DFT results

Crystal & Symmetry & System & Functional & Quadrupole coupling eQVzz/h of ²⁷Al [MHz] & Net spin on the atom (in its Voronoi cell) [electrons] \\
\hline
wurtzite AlN & #186 & complex formed by a nitrogen-site vacancy and aluminum-site hafnium (V$_\text{N}$–Hf$_\text{Al}$), charge 0, spin 1, about Cs symmetry, nucleus: Al with 4 N at 1.89 to 1.93 Å, 4.82 Å from the atom with the most spin & DD-PBE0 on HSE06 geometries & 3.98 & 0.007 \\
alpha-Al$_2$O$_3$ & - & ruthenium interstitial (Ru$_\text{i}$), charge +1, spin 1/2, about Ci symmetry, nucleus: Al with 6 O at 1.81 to 2.13 Å and 1 Ru at 2.24 Å, 2.24 Å from the atom with the most spin, mean of 2 alike & PBEsol on HSE06 geometries & -7.96 & -0.001 \\